Task: estimate the a mean-field microkinetic model on RPBE//rev-vdW-DF2 (worse than guessing on published processes) result for the Ir(EtCp)(CO)2/purge/H2O/purge cycle for thermal ALD of Ir on Ir(111) (doses: 10 Pa for 2 s then 100 Pa for 10 s, with 5 s purges) (remark: this model missed its lab check; the precursor already loosens a ligand as it lands; the model has no sink for the precursor's carbon, so any that stays limits growth; no growth of Ir, with solid C favoured; that may be false, as this functional puts deposition too far uphill).
Answer: net Ir growth per cycle (200 °C) 0.00 atoms/nm²